GaN, vacancy–tin defect pair (V_{N}–Sn_{Ga}), charge +1, spin 1/2, about C1 symmetry, nucleus: Ga with 3 N at 1.90 to 1.93 Å, 3.24 Å from the atom with the most spin by r2SCAN on HSE06 geometries (remark: the isotropic part lacks core polarization; in a test radical the isotropic part was over 25% off the all-electron value) → Fermi contact term for ⁶⁹Ga 431 MHz, axial hyperfine coupling constant b of ⁶⁹Ga (with A∥ = a + 2b) 29.2 MHz
reaction Rh(C2H4)2(Cp)* → Rh(cyclo[CCHCHCHCH])(C2H4)2* + H* on Rh(211) precovered with 7.9 NH per nm², slab cell with a surface area of 1.78 nm² by r2SCAN+rVV10//rev-vdW-DF2 (remark: the same calculation in rev-vdW-DF2 missed its lab check on clean surfaces' barriers; the clean surface was searched harder than the layer; the slab's lower magnetic state isn't used; it binds differently on the clean surface; the clean surface's value is doubtful) → difference in gas-referenced transition-state energy between the covered and clean surfaces (covered − clean) 2.82 eV
amorphous HfO2 with a surface fluorine density of 6.7 nm⁻², Cl atom (bonded to Si; one of 3 alike) of intact adsorbed SiCl4, 0.84 nm⁻² coverage by HSE06 ΔSCF on r2SCAN+rVV10 geometries (remark: its lab check passed, but had no case like this; one small patch, and a learned potential made the glass; the surface is metastable, as it has a lower form; at best metastable, as a reacted form is lower) → Cl 2p3/2 BE (vs. E_vac of the adsorbate-free surface, one-point calibration to experiment) 206.68 eV
amorphous HfF4, ligand transfer F* + Si(CH3)3(NMe2) → NMe2* + SiF(CH3)3, which hands NMe2 to a top Hf atom (originally bonded to 6 F), 1.39 nm² cell by r2SCAN+rVV10 (remark: one site of one small amorphous model) → QTAIM charge of the reacting F atom in the transition state -0.83 e, QTAIM charge of the reacting Hf atom in the transition state 2.83 e, QTAIM charge of the reacting Si atom in the transition state 2.94 e, QTAIM charge of the reacting N atom in the transition state -1.29 e
rutile (TiO2), substitutional iridium impurity at the titanium site (Ir_{Ti}), charge +1, spin 1, about D2h symmetry, nucleus: Ti with 6 O at 1.88 to 2.05 Å, 3.61 Å from the atom with the most spin, mean of 4 alike by PBEsol on HSE06 geometries (remark: hardly checked against measurements for such a metal) → isotropic HFCC of titanium-47 -0.02 MHz, dipolar hyperfine constant T for ⁴⁷Ti (A∥ = a_iso + 2T) -0.35 MHz
splitting of chemisorbed CH3C(CH3)NC(CH3)NCH(CH2)CH2 into adsorbed CH3C(CH2)NC(CH3)NCH(CH2)CH2 and a hydrogen adatom on Al-terminated NiAl(100) by r2SCAN+rVV10//rev-vdW-DF2 (remark: not checked against measurements) → Δ_rE for separately adsorbed species -0.33 eV
zircon (ZrSiO4), substitutional phosphorus impurity at the silicon site (P_{Si}), charge 0, spin 1/2, about Cs symmetry, nucleus: O with 1 Si at 1.61 Å and 2 Zr at 2.19 Å, 2.19 Å from the atom with the most spin by r2SCAN on HSE06 geometries (remark: this charge is never the stable one; in a test radical the isotropic part was over 25% off the all-electron value) → ¹⁷O isotropic hyperfine coupling constant 2.44 MHz, ¹⁷O dipolar hyperfine coupling T (A∥ = a_iso + 2T) -1.01 MHz
t-Hf0.5Zr0.5O2 (101) slab in vacuum (P42/nmc, 6 cation layers), indexed on a 3.6 × 3.6 × 5.2 Å cell, Hf and Zr in alternate planes, 1×2 cell, bare, doped with 2 Y for Hf and 1 O vacancy per 90 Å² cell, dopants in the middle layers by LDA on r2SCAN+rVV10 geometries (remark: not checked against measurements; its sign can depend on which middle layer the dopants took) → vacuum-level offset relative to its undoped value (high-E_vac face minus low-E_vac face, labelled prior to doping) 0.05 eV
pre-reactive complex for the protonolysis reaction Ti(CH3)Cl3 + H2O2 → Ti(CH3)(OOH)Cl2 + HCl in the gas phase, singlet state by r2SCAN-D4//ωB97X-D3(BJ) (remark: not checked against measurements) → ΔH_298 with respect to the isolated reactants -40.7 kJ/mol
bare β-Si3N4(0001), C atom (in C12H9Co2O6; bonded to 3 H and C; one of 3 alike) of reacted dicobalt hexacarbonyl tert-butylacetylene (split into C12H9Co2O6 (on N and Si) and H (on N)), coverage 0.67 per nm² by r2SCAN ΔSCF on r2SCAN+rVV10 geometries (remark: its lab check passed, but had no case like this; the surface is metastable, as it has a lower form; other products may be lower) → C 1s BE (vs. E_vac of the adsorbate-free surface, one-point calibration to experiment) 289.86 eV
zinc-blende InP in F-43m, Cr on In's site, neutral, 3 unpaired electrons, 1e20 defects/cm³ by PBEsol (partly with r2SCAN force constants) + T-matrix and Boltzmann transport (remark: the same calculation in r2SCAN missed its lab check; leaves out scattering by the defect's spin or reorientation; rough, as its electronic state depends on the k-points; sensitive to a small gap between the defect's levels) → lattice thermal conductivity κ_L at 200 K 14.1 W/(m·K), lattice thermal conductivity κ_L at 400 K 9.49 W/(m·K), lattice thermal conductivity κ_L at 600 K 7.12 W/(m·K)
reaction Ru(CH3)Cp(CO)2* + O* → Ru(CH3)Cp(CO)* + CO2* on Ru(0001) precovered with 10.1 O per nm², slab cell with a surface area of 1.59 nm² by harmonic transition-state theory on optB88-vdW//rev-vdW-DF2 (remark: the same calculation in rev-vdW-DF2 missed its lab check on clean surfaces' barriers; the barrier may be too high, as the path starts above the reactants' lowest state; the barrier may be too low, as DFT didn't follow the whole path; DFT didn't follow the whole path; may be too fast, as any rise to the separated fragments isn't counted) → lg(k_f/s⁻¹) at 200 °C, site-normalised, unit coverages -1.7, lg(k_f/s⁻¹) at 300 °C, site-normalised, unit coverages 1.1, lg(k_f/s⁻¹) at 400 °C, site-normalised, unit coverages 3.1